Computed values

Au₂K (Imma) was studied in HISS (remark: without LO-TO splitting), where its highest Γ-point phonon frequency equals 139 cm-1. KLi2BiS4 (I-42m) was studied in DFT (r2SCAN) (remark: without LO-TO splitting), where its highest Γ-point phonon frequency equals 335 cm-1. Within hybrid DFT (HSE06), CdSe₂Te₂Zn₃ (R3m) (+2.25% uniaxial deformation along [112̄0]) (remark: without LO-TO splitting) is found to have a highest Γ-point phonon frequency of 221 cm-1. Al₂GaZr (I4/mmm) was studied in PET-OMAD-S (machine-learned potential) (remark: without LO-TO splitting), where its highest Γ-point phonon frequency equals 300 cm-1.